Calculated properties

With HSE06 hybrid DFT, we obtain for a (1 1 0)-oriented Ag1 Au1 Sc1 Y1 surface (F-43m, no. 216) (7.4 Å thick layer) an E_vac − EF of 3.36 eV.
Calculations on the (11-20) surface of C40 VSi2 (P6422) (5.3 Å film) with rMS-RPBEl yield an E_vac − EF of 4.20 eV. Experiment gives VSi2 (P6222) a work function of 3.2 eV (298 K).
Calculations on a (1 0 0)-oriented C1 Ta2 Zr1 surface (Cmmm, no. 65) (4.8 Å thick layer) with r²SCAN+rVV10 yield an E_vac − EF of 4.43 eV.
Calculations on a slab model of the (110) surface of Al2 Pd1 (thickness: approx. 15 Å) with rMGGAC yield an E_vac − EF of 4.44 eV.
Calculations on a sheet of PdTaF6 (C2/m) (2 layers) with r2SCAN meta-GGA yield an E_vac − EF of 6.08 eV.
Calculations on the (110) surface of VMn2Ga (Fm-3m) (6.1 Å film) with r2SCAN meta-GGA (remark: doubtful) yield an E_vac − EF of 4.37 eV.
With DFT (PBEsol), we obtain for a (1 1 0)-oriented Co3 Ti4 W1 surface (P4/mmm, no. 123) (4.3 Å thick layer) an E_vac − EF of 4.09 eV.
With rev-vdW-DF2, we obtain for a two-dimensional crystal of Mo3 S5 Se5 Ta2 (Cm, no. 8) (2L) (remark: doubtful) an E_vac − EF of 5.61 eV.